Within HISS, an O vacancy near the interface of amorphous Al2O3 on amorphous SiO2 (2.1 Å into the amorphous Al2O3 from interface 1, at a site bonded to 3 Al) (remark: one site in one model; shallow levels aren't counted; a lower structure may be missing) is found to have a stable charge state at the a-Al$_{2}$O$_{3}$ VBM of 2 e and a stable charge state at the CBM of amorphous Al$_{2}$O$_{3}$ of 0.00 e.